First-principles data

With r2SCAN, we obtain for a neutral Zr vacancy (next to 1 Hf, 12 Zn and 3 Zr) in HfZr3Zn8 (P3m1) (36-atom cell) a DOS within ~0.4 eV of EF of 0.808 states/eV per atom.

With r2SCAN, we obtain for Hf substituting for Sc (site 2 of 2) in Sc3S4 (Cmmm) (1 in 12) a DOS within ~0.4 eV of EF of 0.311 states/eV per atom.

Calculations on LaCuIrGe2 (lanthanum copper iridium germanide) (I-4m2) with HSE06 yield a DOS within ~0.4 eV of EF of 0.461 states/eV per atom.

Calculations on Au substituting for Pd (site 2 of 3) in La2Pd4AgSi3 (P-4m2) (1 in 16) with AM05 yield a DOS within ~0.4 eV of EF of 0.563 states/eV per atom.